formula  symmetry  method  theoretical Eg (direct) [eV]
orthorhombic Ca2S4Th  Cmmm  DD-RSH-CAM+SOC  4.172
trigonal Ga3N6Sc2Y  P-3m1  HSE06  1.879
Pb4SeTe3  Cmmm  QSGW  0.688
trigonal As2SSn2Te4  P-3m1  rVV10  0.190